DFT results

HSE06 gives Au₃Na₂CsSb₂ (R3̄m, no. 166) a computed least direct gap of 0.80 eV, a density of 7.20 g/cm³ and an energy above competing phases of -1 meV/atom.
HSE06 gives Pd₃Ba₂O₄Cl₂ (I4/mmm, no. 139) a computed least direct gap of 0.29 eV.
r²SCANh predicts that copper(II) oxysulfate (Cu₂O(SO₄)) (Fddd, no. 70) has a computed least direct gap of 2.95 eV and a density of 4.51 g/cm³. Measurements on Cu2O(SO4) (dolerophanite, C2/m) find a density of 4.17 g/cm³ (measured specific gravity).
HSE06 predicts that NaBrF₂ (R3̄m, no. 166) has a computed least direct gap of 3.13 eV.
r2SCAN predicts that Si3P4 (I-42m) (no spin) has a computed least direct gap of 0.90 eV.
r²SCAN+D4 gives Cl₄O₇ (P1, no. 1) a computed least direct gap of 1.98 eV.
HSE06 gives AuSiP (R3m, no. 160) a computed least direct gap of 1.64 eV.
r²SCANh gives TaAgLu₂O₆ (R3, no. 146) a computed least direct gap of 4.39 eV, a density of 9.04 g/cm³ and an energy above competing phases of 62 meV/atom.
r²SCAN+rVV10 predicts that GdBa₂KTe₄ (I4/mmm, no. 139) has a computed least direct gap of 1.64 eV.
HSE06 gives indium trifluoride (InF₃) (R3̄c, no. 167) a computed least direct gap of 6.48 eV. Experiment gives InF3 (R-3c) a band gap of 8.2 eV.
PBE gives AgCsSe (Cmcm, no. 63) a computed least direct gap of 1.87 eV.
HSE06 predicts that (P4N4Br8)(BrCl)2 (P-1) has a computed least direct gap of 3.90 eV.
r2SCAN predicts that Hg₂YNaO₄ (R3̄m, no. 166) has a computed least direct gap of 1.20 eV.
HSE06 predicts that TiMg₂Ba₂N₄ (P4₂/mcm, no. 132) has a computed least direct gap of 2.93 eV.
HSE06 gives Sn₂Cs₄I₇Br₅ (Pm, no. 6) a computed least direct gap of 1.26 eV.
HSE06 gives rubidium hexafluoroantimonate (RbSbF₆) (R3̄, no. 148) a computed least direct gap of 7.74 eV, a density of 3.76 g/cm³ and an energy above competing phases of -271 meV/atom.